Simulation summary

According to DFT (PBEsol), a sheet of Sn3S2Se4 has a VBM depth below vacuum of 6.1 eV.